Computed values

According to MACE-MPA-0 (machine-learned potential), C6H10Cl4N4Pd (space group P-1, #2) (remark: doubtful: it includes the strain energy of another functional's geometry) has a formation energy per atom of -0.2 eV atom⁻¹.